Within band alignment (HSE06, as a correction to r2SCAN+rVV10), the TiHf₂GeO₈(001) surface (I4̄) (against: Si) is found to have a HSE06 conduction band offset at the most stable surface relative to Si of 0.61 eV, a HSE06 hole barrier Φ_h from Si at the lowest-energy surface of 3.27 eV and a HSE06 limiting injection barrier from Si of 0.61 eV.

the TbCsTeI₂(101) surface (Pnma) (against: Si) was studied in band alignment (HSE06, as a correction to r2SCAN+rVV10) (remark: 4f levels left out), where its HSE06 conduction band offset at the most stable surface relative to Si equals 1.49 eV, its HSE06 hole barrier Φ_h from Si at the lowest-energy surface equals 0.14 eV and its HSE06 limiting injection barrier from Si equals 0.14 eV.

the AlNi₄Mg₁₂Ca₂LiO₂₀(001) surface (P1̄) was studied in band alignment (HSE06, as a correction to r2SCAN+U+rVV10), where its HSE06 conduction band offset at the most stable surface relative to Si equals 4.54 eV, its HSE06 hole barrier Φ_h from Si at the lowest-energy surface equals -0.72 eV and its HSE06 limiting injection barrier from Si equals -0.72 eV.